DFT results

formula	symmetry	case	method	Q$_{Bader}$(Se), q = +1 [e]
Al2SbAs	P-4m2	Se on Sb's site, an ordered alloy	r2SCAN+rVV10	-1.58